Computed values

Task: estimate the LAK with a full core hole on r2SCAN geometries result for an O atom (of a hydroxyl; neighbours In at 2.13 Å (which has 5 O), In at 2.19 Å (6 O); H at 0.979 Å; 0.98 Å from the defect) at interstitial H (charge +1; as a hydroxyl; nearest metals Zn at 2.3 Å, In at 2.5 Å, In at 2.6 Å, Ga at 2.8 Å and Zn at 3.0 Å) in amorphous InGaZnO4 (remark: such values missed their lab check; a learned potential made the glass).
Answer: defect-induced shift of the same atom's O K-edge onset 1.88 eV and shift in the center of gravity of the O K-edge absorption relative to the same atom without the defect 0.88 eV

Task: estimate the LAK with a full core hole on r2SCAN geometries result for an O atom (neighbours Ga at 1.83 Å (which has 4 O), In at 2.05 Å (5 O), In at 2.19 Å (6 O); 2.9 Å from the defect) at an O vacancy (charge 0; the missing O was bonded to 3 In; nearest metals In at 1.7 Å, In at 1.9 Å, In at 2.6 Å, Ga at 3.4 Å and Ga at 3.5 Å) in amorphous In-Ga oxide (In:Ga = 1:1) (remark: such values missed their lab check; a learned potential made the glass).
Answer: defect-induced shift of the same atom's O K-edge onset -0.64 eV and shift in the center of gravity of the O K-edge absorption relative to the same atom without the defect -0.01 eV

Task: estimate the r2SCAN with half a core hole result for a hydroxyl's O at interstitial H (charge +1) in amorphous In-Ga-Zn oxide (In:Ga:Zn = 5:1:3) (remark: such values missed their lab check; a learned potential made the glass; some sites aren't minima in HSE06; some sites include a lasting rearrangement of the glass).
Answer: average defect-induced shift in the oxygen K-edge absorption onset over 16 sites, each referenced to the same atom without the defect 2.04 eV, chemical shift of the O K absorption edge onset relative to the same atom with no defect (bottom of the range over 16 sites) 1.36 eV, defect-induced shift of the O K-edge XAS onset for the same atom (highest of 16 sites) 2.50 eV, O K-edge NEXAFS onset shift scatter (1σ, N = 16 sites) 0.33 eV, avg. O K-edge XAS ΔE_onset (6 sites bonded to 2 In + 1 Zn, ref. same atom without defect) 2.13 eV and shift of the onset of the O K-edge absorption (relative to the same atom without the defect, mean over the 5 sites where it's bonded to 3 In) 1.88 eV